zinc-blende GeSi (F-43m), W on Ge's site, ordered model, neutral, 2 unpaired electrons, 1e20 defects/cm³ / HSE06 (partly with r2SCAN force constants) + T-matrix and Boltzmann transport (remark: the same calculation in r2SCAN missed its lab check; leaves out scattering by the defect's spin or reorientation; from a small supercell, whose images affect the defect strongly; the real, disordered material conducts heat much less well) / lattice thermal conductivity at 300 K with defect scattering from the mass difference only 51.8 W/(m·K) / phonon thermal conductivity at 300 K with defect-induced force-constant changes but no mass difference 65.0 W/(m·K)
m-hafnium dioxide, Ru_i, charge +3, spin 1/2, about Ci symmetry, nucleus: Hf with 7 O at 2.03 to 2.22 Å, 3.83 Å from the atom with the most spin, mean of 2 alike / DD-PBE0 on HSE06 geometries / Voronoi spin population of the atom 0.003 electrons
cubic molybdenum (Im-3m, no. 229), Mn impurity on the (110) surface, (5 4 -1) vicinal without reconstruction, Mn adatoms on 11.5 Å wide terraces separated by steps running along [1-11], Mn–Mn spacing 8.1 Å parallel to the steps / PBEsol / height h above the ideal (unrelaxed) terrace 1.82 Å / closest Mn-Mo contact 2.46 Å
gas-phase reaction SnH3(NEtMe) → SnH2(NEtMe) + H / ωB97M(2)//PBE0-D3(BJ) / bond strength as the dissociation enthalpy at T = 298 K 300.3 kJ mol⁻¹
Ge substituting for Ga in free-standing monolayer GaS / HSE06 (remark: such values missed their lab check) / (0/+1) level relative to the valence band maximum 2.17 eV / (0/+1) level's depth below the conduction band minimum 1.07 eV / position of the +1/0 defect transition level relative to E_vac -4.60 eV / (-1/0) level relative to the valence band maximum 2.50 eV / (-1/0) level's depth below the conduction band minimum 0.74 eV / position of the 0/-1 defect transition level relative to E_vac -4.28 eV
Si-terminated bare CoSi2(111) surface (outermost trilayer Si-Co-Si), S atom (bonded to 3 Si of the surface) of adsorbed atomic S, adsorbed at a surface density of 0.91 × 10¹⁴ per cm² / r2SCAN on r2SCAN+rVV10 geometries (remark: a bond of the surface opens) / ground-state Bader charge of S -1.18 e / S Bader charge (core-hole state, incl. hole charge) -0.82 e / screening electrons gained by the adsorbate with the core hole (Bader count, which overstates charge transfer) 0.64
pristine Ru(0001), F atom (bonded to S; one of 2 alike) of intact adsorbed SF4, adsorbed at a surface density of 0.99 × 10¹⁴ per cm² / PBEsol ΔSCF on r2SCAN+rVV10 geometries (remark: its lab check passed, but had no case like this; at best metastable, as a reacted form is lower) / binding energy Eb of the fluorine 1s level with respect to the Fermi energy after calibration to one experimental line 684.46 eV
(OH + H)/AlN(10-10) at full coverage (one OH atop each surface Al, one H atop each surface N), band of the O-H stretch of weakly hydrogen-bonded OH bonded to Al (6 modes per cell), cell area 0.9 nm² / PBEsol (remark: not checked against measurements) / infrared intensity per cell for polarization perpendicular to the surface 76 km/mol